First-principles data

Q: What does MS1 give for TaMnNi2 in P4/mmm?
A: The mean density of states in a window of roughly ±0.2 eV centred on E<sub>F</sub> is 0.337 states/eV per atom, the average band velocity magnitude at E<sub>F</sub> is 3.883 10⁵ m/s, the spin polarisation of the electronic states near the Fermi level is -69.56 % and the largest atomic spin magnetic moment is 2.092 Bohr magnetons.

Q: What does r2SCAN give for Hf4AuIn3 in I4/mmm?
A: The mean density of states in a window of roughly ±0.2 eV centred on E<sub>F</sub> is 0.654 states/eV per atom.

Task: estimate the PBEsol result for tetragonal Co<sub>2</sub>RuTa in I4/mmm.
Answer: mean density of states in a window of roughly ±0.2 eV centred on E<sub>F</sub> 0.823 states/eV per atom and average band velocity magnitude at E<sub>F</sub> 2.996 10⁵ m/s

Task: estimate the PBEsol result for orthorhombic Al<sub>5</sub>RuCoTa in Pmm2.
Answer: mean density of states in a window of roughly ±0.2 eV centred on E<sub>F</sub> 0.276 states/eV per atom, shear modulus (VRH average) 48.33 GPa, Young's modulus (Voigt–Reuss–Hill average) 131.6 GPa, Poisson's ratio (Voigt–Reuss–Hill average) 0.361, v<sub>L</sub> (polycrystal) 5.642 km s⁻¹ and v<sub>t</sub> (polycrystal) 2.628 km s⁻¹

Q: What does revTPSS give for TiPd3 in Pmmn?
A: The mean density of states in a window of roughly ±0.2 eV centred on E<sub>F</sub> is 0.489 states/eV per atom.

Task: estimate the LDA result for Co4Ga3Al in R-3m.
Answer: mean density of states in a window of roughly ±0.2 eV centred on E<sub>F</sub> 0.667 states/eV per atom

Q: What does PBEsol+SOC give for tetragonal CuV in P4/mmm?
A: The mean density of states in a window of roughly ±0.2 eV centred on E<sub>F</sub> is 1.148 states/eV per atom.

Q: What does HSE06 give for trigonal Ga<sub>2</sub>B<sub>2</sub>As<sub>3</sub>Sb in P3m1 (+1% biaxial strain in the (10-10) plane)?
A: The mean density of states in a window of roughly ±0.2 eV centred on E<sub>F</sub> is 0.128 states/eV per atom, the E(ε) − E(0) is 1.160 meV per atom and the average of the two in-plane principal stresses (tension taken as positive) is 1.508 GPa.

Task: estimate the v2-sregTM result for Pd3S in Cmcm (-3% uniaxial strain along [100]).
Answer: mean density of states in a window of roughly ±0.2 eV centred on E<sub>F</sub> 0.369 states/eV per atom

Q: What does BLYP give for tetragonal AgCaS<sub>2</sub> in P4/mmm?
A: The mean density of states in a window of roughly ±0.2 eV centred on E<sub>F</sub> is 0.351 states/eV per atom and the average band velocity magnitude at E<sub>F</sub> is 6.224 10⁵ m/s.

Q: What does PBEsol give for trigonal Mo<sub>2</sub>VZrN<sub>4</sub> in P3m1?
A: The mean density of states in a window of roughly ±0.2 eV centred on E<sub>F</sub> is 0.452 states/eV per atom.

Task: estimate the r2SCAN result for tetragonal Rh<sub>2</sub>CrAg in P4/mmm (remark: doubtful: a missing or small moment may come from starting with too little spin, or none).
Answer: mean density of states in a window of roughly ±0.2 eV centred on E<sub>F</sub> 0.961 states/eV per atom, shear modulus (VRH average) 76.74 GPa, Young's modulus (Voigt–Reuss–Hill average) 203.9 GPa, elastic tensor component C<sub>11</sub> 383.3 GPa, elastic tensor component C<sub>12</sub> 92.30 GPa and elastic tensor component C<sub>13</sub> 146.5 GPa